Computed values

crystal & symmetry & system & functional & remark & surface energy [J/m2] \\
\hline
Mg$_{2}$C(111) & No. 225 & thickness t = 15.7 Å & GGA-PBEsol & - & 0.96 \\
Nb$_{6}$Mo$_{5}$Pt(001) & No. 71 & thickness t = 20.3 Å & HSE06 & doubtful: it includes the strain energy of another functional's geometry & 3.23 \\
Y$_{6}$Au$_{5}$Sn(010) & No. 65 & thickness t = 15.2 Å & HISS & doubtful: it includes the strain energy of another functional's geometry & 1.04 \\
CrFe2Rh3 & Cmmm & (010) surface, 16.8 Å film & PET-OMat-S (machine-learned potential) & - & 2.32 \\
Pb4SnS5 & C2/m & (010) surface, 4.1 Å film & GGA-PBEsol & - & 0.25 \\
K$_{4}$InBr$_{5}$(001) & No. 87 & thickness t = 9.8 Å & r²SCAN & - & 0.12 \\
Mg3IrCu2 & P-3m1 & (10-10) surface, 11.4 Å film & WC & doubtful: it includes the strain energy of another functional's geometry & 1.54 \\
URu2Si2(100) slab & I4/mmm, #139 & 6.2 Å thick & LDA & not the ground state; doubtful: it includes the strain energy of another functional's geometry & 2.64 \\